Within r2SCAN meta-GGA, InHf4N2S (space group P-6m2) is found to have an absorption of a small sphere in water (400 to 700 nm) of 16 μm²/μm³ and an absorption of a small sphere in water (700 to 1350 nm) of 5.8 μm²/μm³. Within r2SCAN meta-GGA, MgPdRh2O6 (space group Cmmm) is found to have an absorption of a small sphere in water (400 to 700 nm) of 7.9 μm²/μm³ and an absorption of a small sphere in water (700 to 1350 nm) of 8.3 μm²/μm³. CaCuAl4 intermetallic (space group Cmcm) was studied in r2SCAN meta-GGA, where its absorption of a small sphere in water (400 to 700 nm) equals 9.9 μm²/μm³ and its absorption of a small sphere in water (700 to 1350 nm) equals 4.2 μm²/μm³. Within r2SCAN meta-GGA, Sr2Au3Ga (space group Fmmm) is found to have an absorption of a small sphere in water (400 to 700 nm) of 29 μm²/μm³ and an absorption of a small sphere in water (700 to 1350 nm) of 10 μm²/μm³. La2Co2Te (space group P63/mmc) was studied in r2SCAN meta-GGA, where its absorption of a small sphere in water (400 to 700 nm) equals 13 μm²/μm³ and its absorption of a small sphere in water (700 to 1350 nm) equals 4.4 μm²/μm³. Y6RhGa2 intermetallic (space group P-62m) was studied in r2SCAN meta-GGA, where its absorption of a small sphere in water (400 to 700 nm) equals 17 μm²/μm³ and its absorption of a small sphere in water (700 to 1350 nm) equals 6.5 μm²/μm³. TiNb2V2B6 (titanium niobium vanadium boride) (space group Cmmm) was studied in r2SCAN meta-GGA, where its absorption of a small sphere in water (400 to 700 nm) equals 13 μm²/μm³ and its absorption of a small sphere in water (700 to 1350 nm) equals 4.8 μm²/μm³. Within r2SCAN meta-GGA, Y2PdAu8 intermetallic (space group Immm) is found to have an absorption of a small sphere in water (400 to 700 nm) of 19 μm²/μm³ and an absorption of a small sphere in water (700 to 1350 nm) of 6.8 μm²/μm³.